Computed values

| crystal | symmetry | functional | result |
|---|---|---|---|
| CsKTe | F-43m | DFT (r2SCAN) | highest zone-center phonon frequency of the computed cell 97.34 1/cm |
| trigonal ZnHfN2 | P3m1 | MS0 | formation enthalpy -1.02 eV/atom |